First-principles data

orthorhombic Cr₂MnTeO₈ in Cmmm, (0 1 0) facet, 9.6 Å thick film by DFT (PBEsol) (remark: not the ground state) -> work function φ 5.93 eV
monoclinic MnV₁₀ in C2/m, (1 0 0) facet, 6.9 Å thick film by HSE06 hybrid DFT -> work function φ 3.88 eV